First-principles data

gaseous MoCl3(NCMe), name: (acetonitrile)trichloromolybdenum
functional: PBE0-D3(BJ)//ωB97X-D3(BJ)
remark: not checked against measurements
anion vertical detachment energy (the anion is rearranged): 3.08 eV

aqueous complexation reaction [Ti(H2O)6]³⁺ + SO4²⁻ = [Ti(SO4)(H2O)5]⁺ + H2O, ligand, in any protonation state: sulfate
functional: LC-ωPBE-D3(BJ)/SMD//B3LYP-D4 with no outer waters
remark: the same calculation in ωB97M-V/SMD missed its lab check; the method's mean absolute error on like measurements is 10.4 log units
log10 of the binding constant at 25 °C: 16.7

Si-I, As-Sb pair (As_Si–Sb_Si), spin-polarized, total moment 1 μB at charge state +1 and 0 μB at charge state 0
functional: DFT-r2SCAN
remark: it has rearranged away from the named sites; the pair isn't bound at some charges
mass-weighted displacement ΔQ between the charge states (+1/0): 8.89 amu^½ Å
largest displacement of an atom between the charge states (+1/0): 0.90 Å

zinc-blende BAs, Sb-on-B substitution, q = +1, spin S = 1/2
functional: PBEsol (partly with r2SCAN force constants) + T-matrix
remark: not checked against measurements; leaves out scattering by the defect's spin or reorientation; from a small supercell, whose images affect the defect strongly
lowest resonant phonon-scattering frequency (sharp or broad, from the scattering phase shifts): 1.8 THz